1. rocksalt CaSe [Fm-3m]: HSE06@PBE computed Eg 3.09 eV; vs lab value: band gap = 3.85 eV (NaCl structure, 2 K, indirect, X-Gamma)
2. Ga2TeSe, sheet, two layers, turned 180°, Te over a hollow: rev-vdW-DF2 (remark: doubtful) IP 5.66 eV
3. tetragonal Ba2TiRuO6 [P4/mmm]: LDA net spin moment 0.01 μ_B/atom
4. CuAgPdSn [Pm], 1 + 1 superlattice: PBE computed Eg 0.00 eV
5. orthorhombic Mn2AsP [Pmc2_1], superlattice, 1/1 stacking: PET-OMat-S (machine-learned potential) volume per atom 13.1 Å3/atom
6. MoSeTe, 2D slab, bilayer, 180° twist, Te on top of Se: HSE06 (remark: doubtful) electron affinity χ 4.62 eV
7. Sb2SeTe2, sheet, two layers, turned 180°, Se over Te: r2SCAN+D3(BJ) (remark: doubtful) electron affinity χ 4.02 eV
8. orthorhombic PdFePtNi [Pmmm]: PBE net spin moment 1.14 μ_B/atom